Computed values

At the rev-vdW-DF2 level, an ordered monolayer of the phosphonic acid C10H6F17O3P (R-PO(OH)2 → RPO3H* + ½ H2, R = 1H,1H,2H,2H-perfluorodecyl) on pristine (111) facet of Rh (surface density 3.22 molecules per nm², 2 in each cell) (remark: this kind of calculation missed its lab check) shows a monolayer thickness d between the uppermost atoms of the uncoated substrate and of the molecules, neglecting H of 14.5 angstrom.
According to rev-vdW-DF2, the reaction SiH2I2* → SiH2I* + I* on Si-terminated IrSi(011) (axes b < a < c) precovered with 2.5 CH2CHCH2 per nm² (1.57 nm² cell) (remark: this method missed its lab check on clean surfaces' barriers; it may split as it lands; the saddle is mainly another motion than the bond's breaking) has an intrinsic activation energy of the surface step, from the adsorbed reactant of 0.74 eV.